Crystal; Space group; System; observed; Method; Remark; Result
ordered Sc₀.₆Al₀.₁In₀.₃N; Pm; -; -; PBEsol; -; "hole mass (harmonic mean over directions) 0.566 m_e; energy of mixing from Sc3In2N5 and Sc3Al2N5 in the R-3m structure 23.28 meV/atom"
ZrTiN; Cmmm; (100) slab, 3.5 Å film; -; PBEsol; -; "mean distance to the nearest neighbour 2.101 Å; distance between the film's outermost nuclei 2.529 Å; shortest distance between two atoms 2.017 Å"
NaYAgIn; P4mm; (110) slab, 5.1 Å film; -; r²SCAN; -; work function 3.12 eV
ordered Al₀.₂₅In₀.₇₅; Pm3̄m; -; -; r²SCAN; doubtful; density of states within about 0.4 eV of the Fermi level 0.471 states/eV per atom
TiPtSi; Pnma; (001) slab, 14.8 Å film; -; PBE; -; work function 4.23 eV
CsTlTiF₆; P3m1; -; -; PBE; doubtful; mean electron effective mass 7.76 electron masses
cubic GaSb; -; (110) slab, 6.5 Å film; -; LAK; doubtful: it includes the strain energy of another functional's geometry; surface energy 0.56 J/m²
ScAlO3; C2/m; (001) surface, 12.8 Å film; -; LDA; -; calculated smallest direct gap 3.882 eV
GaAl3As4; Amm2; -; Ga0.25Al0.75As (alloy, F-43m): band gap 2.0 eV (300 K, indirect, Schottky barrier photoresponse); r2SCAN+D3(BJ); -; "calculated widest gap near the Fermi level 1.567 eV; calculated gap between filled and empty levels 1.567 eV"
Sn₂Si₂Ge₃C; Cm; -; -; PBE; -; volume 22.1 Å³ per atom
InGaAlSb₃; Imm2; (100) slab, 4.4 Å film; -; PBEsol; -; "mean distance to the nearest neighbour 2.648 Å; distance between the film's outermost nuclei 2.957 Å; shortest distance between two atoms 2.606 Å"
MoSeTe; Cm; sheet, 3 layers; -; PBE+D3(BJ); -; "mean distance to the nearest neighbour 2.591 Å; height between the outermost atoms 17.10 Å; mean spacing of the layers 6.668 Å"
Ru₃Co₄; C2/m; (100) slab, 4.1 Å film; -; LDA; -; work function 5.18 eV
Na₅H₇Se₄O₁₈; P1̄; Te at the Se position (site 1 of 2), 1 in 4; -; PBE; -; "lattice constant a 6.120 Å; lattice constant b 7.517 Å; lattice constant c 10.14 Å; mean distance from the doped site to its 4 nearest neighbours 1.851 Å; change in volume per atom 2.217 %"
InAlSbBi; R3m; -; -; PBE+D3(BJ); -; volume 33.9 Å³ per atom
ilmenite-type MgSnO3; R-3; (0001) surface, 18.8 Å film; -; PET-OMAD-S+D3(BJ) (machine-learned potential); -; surface energy 1.37 J/m²
BC₂N; P222₁; (110) slab, 10.2 Å film; -; PBEsol; -; surface energy 3.41 J/m²
Cd6TeS3Se2; Cm; -; -; r²SCAN; -; formation energy -0.74 eV per atom
In3PAsSb; Imm2; (010) surface, 4.4 Å film; -; PW91; doubtful: it includes the strain energy of another functional's geometry; surface energy 0.35 J/m²
YLuCl₆; C2; ultrathin sheet, 3 layers; -; PBE+D3(BJ); -; cleavage energy 0.17 J/m²
ordered Mg₀.₅Zn₀.₅S₀.₅Se₀.₅; P3m1; -; -; PBE; -; "lattice constant a 4.054 Å; lattice constant c 6.583 Å; density 3.557 g/cm³; mean distance to the nearest neighbour 2.419 Å; shortest distance between two atoms 2.364 Å"
ordered In₀.₄Ga₀.₄Al₀.₂As; R3m; -; -; PBE; -; formation energy -0.30 eV per atom
InAlAsBi; R3m; -; -; PBE; without LO-TO splitting; highest zone-center phonon frequency 326 cm⁻¹
Sb3GaSe4Te2; Cm; sheet, 2 layers; -; r2SCAN+D3(BJ); doubtful; electron affinity 4.57 eV
Ge₃C; P4̄m2; Ga at the Ge position (site 2 of 4), 16.7% Ga; -; PBE; -; density of states within about 0.4 eV of the Fermi level 0.141 states/eV per atom
ordered In₀.₇₅Ga₀.₂₅P; Amm2; Fe at the Ga position, 1 in 4; -; PBEsol; -; substitution energy 1.83 eV
CuNbO₃; C2/m; (100) slab, 10.2 Å film; -; rev-vdW-DF2; -; electron affinity 4.39 eV
TaNb₂Ge₆; C222; -; -; PBE; doubtful: it includes the strain energy of another functional's geometry; formation energy -0.28 eV per atom
rock-salt TiC; -; -; shear modulus 186 GPa (face centered cubic), Young's modulus 448 GPa (cubic), C11 500 GPa (cubic, single crystal, 298 K), C12 113 GPa (NaCl structure), C44 175 GPa (cubic, single crystal, 298 K), Poisson's ratio 0.19 (face centered cubic); PET-OMAD-S (machine-learned potential); -; "shear modulus (Hill average) 157.2 GPa; Young's modulus (Hill average) 396.6 GPa; elastic constant C11 543.1 GPa; elastic constant C12 143.8 GPa; elastic constant C44 133.9 GPa; Poisson's ratio (Hill average) 0.261"
W₂CoB₂; Immm; (100) slab, 9.5 Å film; -; LDA; -; density of states within about 0.2 eV of the Fermi level 0.476 states/eV per atom
ordered Cd₀.₅Zn₀.₅S₀.₁₂₅Te₀.₈₇₅; P1; neutral Zn vacancy (site 2 of 4), 32-atom cell, from the pure elements; -; r²SCAN; doubtful: it includes the strain energy of another functional's geometry; formation energy 2.48 eV
Si₆C₅Ge; Cm; -; -; PBEsol; -; density of states within about 0.4 eV of the Fermi level 0.087 states/eV per atom